{"compound": "calcium bismuth selenide Ca2Bi2Se5", "space_group": "No. 164", "method": "r2SCAN shifted to the HSE06 gap with spin–orbit coupling", "index of refraction at 589 nm for light polarized perpendicular to the c-axis": 3.77, "refractive index along the c axis at 589 nm": 3.65}
{"compound": "γ-FeO(OH)", "space_group": "No. 36", "method": "r2SCAN+U+rVV10 shifted to the HSE06 gap", "index of refraction for a-polarized light (589 nm)": 2.07, "refractive index for 589 nm light polarised parallel to the b-axis": 1.99, "refractive index along the c axis at 589 nm": 2.33, "measured": "refractive index 2.51 (lepidocrocite, γ, at 589 nm, greatest principal value)"}
{"compound": "In1 Si1 Te3", "space_group": "No. 12", "method": "r2SCAN+rVV10 shifted to the HSE06 gap", "RI (λ = 589 nm, ⊥ ab plane)": 3.39, "index of refraction for a-polarized light (589 nm)": 3.98, "refractive index for 589 nm light polarised parallel to the b-axis": 4.09}
{"compound": "Li3 S4 Sb1", "space_group": "No. 31", "method": "r2SCAN shifted to the HSE06 gap", "index of refraction for a-polarized light (589 nm)": 2.17, "refractive index for 589 nm light polarised parallel to the b-axis": 2.19, "refractive index along the c axis at 589 nm": 2.20}
{"compound": "rubidium lithium cadmium oxide RbLiCd3O4", "space_group": "No. 8", "method": "r2SCAN shifted to the HSE06 gap", "n(589 nm) at 11° from c": 2.20, "refractive index n at 32° from [100] (λ = 589 nm)": 2.32, "refractive index for 589 nm light polarised parallel to the b-axis": 2.33}
{"compound": "silver cadmium rhodium fluoride AgCdRhF6", "space_group": "No. 102", "method": "r2SCAN shifted to the HSE06 gap", "index of refraction at 589 nm for light polarized perpendicular to the c-axis": 1.79, "refractive index along the c axis at 589 nm": 1.80}
{"compound": "Fe1 Ge1 Se1", "space_group": "No. 14", "method": "r2SCAN shifted to the HSE06 gap", "refractive index n at 3° from [100] (λ = 589 nm)": 4.54, "refractive index for 589 nm light polarised parallel to the b-axis": 4.76, "index of refraction at 589 nm almost perpendicular to the ab-plane": 5.21}
{"compound": "AmB2O4Cl", "space_group": "P-1", "method": "r2SCAN shifted to the HSE06 gap", "n(589 nm) at 24° from c": 1.79, "refractive index at 589 nm in a direction 19° from the b axis": 1.81, "refractive index n at 19° from [100] (λ = 589 nm)": 1.83}
{"compound": "SrICl", "space_group": "P21/m", "method": "r2SCAN shifted to the HSE06 gap with spin–orbit coupling", "index of refraction at 589 nm almost perpendicular to the ab-plane": 1.84, "refractive index for 589 nm light polarised parallel to the b-axis": 1.84, "refractive index n at 4° from [100] (λ = 589 nm)": 1.88}
{"compound": "Dy4 O7 S3 Si2", "space_group": "No. 141", "method": "r2SCAN shifted to the HSE06 gap", "index of refraction at 589 nm for light polarized perpendicular to the c-axis": 2.23, "refractive index along the c axis at 589 nm": 2.24}
{"compound": "C20H12B2Br2", "space_group": "No. 14", "method": "r2SCAN+rVV10 shifted to the HSE06 gap", "refractive index n at 21° from [100] (λ = 589 nm)": 1.85, "refractive index for 589 nm light polarised parallel to the b-axis": 2.37, "n(589 nm) at 24° from c": 2.78}
{"compound": "thallium ruthenium chloride Tl2RuCl6", "space_group": "No. 139", "method": "r2SCAN+rVV10 shifted to the HSE06 gap", "index of refraction at 589 nm for light polarized perpendicular to the c-axis": 2.46, "refractive index along the c axis at 589 nm": 2.69}